{"formula": "ordered BaMg0.75Cd0.25", "sg": "P4/mmm", "xc": "GGA-PBEsol", "stiffness matrix element C33 [GPa]": 24.92, "stiffness matrix element C44 [GPa]": 19.34, "ν_VRH": 0.260, "longitudinal wave speed c_L in a polycrystal [km/s]": 2.909, "speed of sound (shear waves, polycrystal) [km/s]": 1.657, "Debye temperature derived from elastic moduli [K]": 162.7}
{"formula": "LuKO2", "sg": "P63/mmc", "case": "external pressure of 10 GPa", "xc": "GGA-PBEsol", "stiffness matrix element C33 [GPa]": 222.7, "stiffness matrix element C44 [GPa]": 58.43, "ν_VRH": 0.275, "longitudinal wave speed c_L in a polycrystal [km/s]": 5.603, "speed of sound (shear waves, polycrystal) [km/s]": 3.124, "Debye temperature derived from elastic moduli [K]": 432.0}
{"formula": "Tl4SiC4", "sg": "P63mc", "xc": "GGA-PBEsol", "stiffness matrix element C33 [GPa]": 119.0, "stiffness matrix element C44 [GPa]": 20.00, "ν_VRH": 0.355, "longitudinal wave speed c_L in a polycrystal [km/s]": 3.546, "speed of sound (shear waves, polycrystal) [km/s]": 1.683, "Debye temperature derived from elastic moduli [K]": 219.2}
{"formula": "Ni4LaCaGe4", "sg": "P4/mmm", "xc": "GGA-PBEsol", "stiffness matrix element C33 [GPa]": 160.8, "stiffness matrix element C44 [GPa]": 36.32, "ν_VRH": 0.331, "longitudinal wave speed c_L in a polycrystal [km/s]": 4.825, "speed of sound (shear waves, polycrystal) [km/s]": 2.424, "Debye temperature derived from elastic moduli [K]": 317.9}
{"formula": "Co2WSi2", "sg": "I4/mmm", "xc": "HSE", "stiffness matrix element C33 [GPa]": 428.5, "stiffness matrix element C44 [GPa]": 86.03, "ν_VRH": 0.315, "longitudinal wave speed c_L in a polycrystal [km/s]": 6.338, "speed of sound (shear waves, polycrystal) [km/s]": 3.291, "Debye temperature derived from elastic moduli [K]": 479.6}
{"formula": "Co4TaSi5", "sg": "P4/mmm", "xc": "GGA-PBEsol", "stiffness matrix element C33 [GPa]": 321.4, "stiffness matrix element C44 [GPa]": 67.72, "ν_VRH": 0.401, "longitudinal wave speed c_L in a polycrystal [km/s]": 5.953, "speed of sound (shear waves, polycrystal) [km/s]": 2.417, "Debye temperature derived from elastic moduli [K]": 362.8}
{"formula": "In2Bi2La2O", "sg": "I4/mmm", "xc": "GGA-PBEsol", "stiffness matrix element C33 [GPa]": 114.5, "stiffness matrix element C44 [GPa]": 4.55, "ν_VRH": 0.376, "longitudinal wave speed c_L in a polycrystal [km/s]": 2.839, "speed of sound (shear waves, polycrystal) [km/s]": 1.268, "Debye temperature derived from elastic moduli [K]": 139.7}
{"formula": "Sr2TeBr2", "sg": "R-3m", "xc": "HSE06+D3", "stiffness matrix element C33 [GPa]": 16.02, "stiffness matrix element C44 [GPa]": 5.29, "ν_VRH": 0.267}
{"formula": "Au2RuMg3", "sg": "P4/mmm", "xc": "r²SCAN", "stiffness matrix element C33 [GPa]": 180.2, "stiffness matrix element C44 [GPa]": 54.29, "ν_VRH": 0.320}
{"formula": "Rb2TeCl4I2", "sg": "I4/m", "case": "lattice parameters set to Cs2TeCl4I2 values", "xc": "r²SCAN", "stiffness matrix element C33 [GPa]": 11.57, "stiffness matrix element C44 [GPa]": 4.78, "ν_VRH": 0.286, "longitudinal wave speed c_L in a polycrystal [km/s]": 1.865, "speed of sound (shear waves, polycrystal) [km/s]": 1.020, "Debye temperature derived from elastic moduli [K]": 101.1}
{"formula": "Rh4Pt", "sg": "I4/m", "xc": "r²SCAN", "stiffness matrix element C33 [GPa]": 432.2, "stiffness matrix element C44 [GPa]": 179.1, "ν_VRH": 0.275, "longitudinal wave speed c_L in a polycrystal [km/s]": 5.778, "speed of sound (shear waves, polycrystal) [km/s]": 3.222, "Debye temperature derived from elastic moduli [K]": 442.8}
{"formula": "KAgC2", "sg": "P42/mmc", "xc": "r²SCAN", "stiffness matrix element C33 [GPa]": 14.59, "stiffness matrix element C44 [GPa]": 1.93, "ν_VRH": 0.306}
{"formula": "K2CuCoH6", "sg": "P-3m1", "xc": "HSE", "stiffness matrix element C33 [GPa]": 146.5, "stiffness matrix element C44 [GPa]": 5.83, "ν_VRH": 0.266, "longitudinal wave speed c_L in a polycrystal [km/s]": 4.230, "speed of sound (shear waves, polycrystal) [km/s]": 2.390, "Debye temperature derived from elastic moduli [K]": 337.6}
{"formula": "LiRbGeF6", "sg": "P312", "xc": "GGA-PBEsol", "stiffness matrix element C33 [GPa]": 47.64, "stiffness matrix element C44 [GPa]": 15.20, "median energy of optical excitations [eV]": 15.26, "ν_VRH": 0.296, "longitudinal wave speed c_L in a polycrystal [km/s]": 3.816, "speed of sound (shear waves, polycrystal) [km/s]": 2.055}
{"formula": "Cu2Pt5Zr", "sg": "I4/mmm", "xc": "r²SCAN", "stiffness matrix element C33 [GPa]": 260.3, "stiffness matrix element C44 [GPa]": 117.3, "ν_VRH": 0.337, "longitudinal wave speed c_L in a polycrystal [km/s]": 4.470, "speed of sound (shear waves, polycrystal) [km/s]": 2.218, "Debye temperature derived from elastic moduli [K]": 301.4}
{"formula": "Sr2RuPt3Si4", "sg": "P-4m2", "xc": "r²SCAN", "stiffness matrix element C33 [GPa]": 167.1, "stiffness matrix element C44 [GPa]": 70.80, "ν_VRH": 0.287, "longitudinal wave speed c_L in a polycrystal [km/s]": 4.838, "speed of sound (shear waves, polycrystal) [km/s]": 2.647, "Debye temperature derived from elastic moduli [K]": 334.9}
{"formula": "Ba3La6Fe2Co", "sg": "P-31m", "xc": "GGA-PBEsol", "stiffness matrix element C33 [GPa]": 28.60, "stiffness matrix element C44 [GPa]": 7.10, "ν_VRH": 0.316, "longitudinal wave speed c_L in a polycrystal [km/s]": 2.440, "speed of sound (shear waves, polycrystal) [km/s]": 1.266, "Debye temperature derived from elastic moduli [K]": 130.7}
{"formula": "Zn4AuAgPt6", "sg": "I4/mmm", "xc": "GGA-PBEsol", "stiffness matrix element C33 [GPa]": 228.2, "stiffness matrix element C44 [GPa]": 81.94, "ν_VRH": 0.364, "longitudinal wave speed c_L in a polycrystal [km/s]": 4.160, "speed of sound (shear waves, polycrystal) [km/s]": 1.923, "Debye temperature derived from elastic moduli [K]": 264.0}
{"formula": "ordered La2Ni3RhSi0.5Ge3.5", "sg": "I-42m", "xc": "r²SCAN", "stiffness matrix element C33 [GPa]": 178.5, "stiffness matrix element C44 [GPa]": 77.80, "ν_VRH": 0.321, "longitudinal wave speed c_L in a polycrystal [km/s]": 4.929, "speed of sound (shear waves, polycrystal) [km/s]": 2.533, "Debye temperature derived from elastic moduli [K]": 326.7}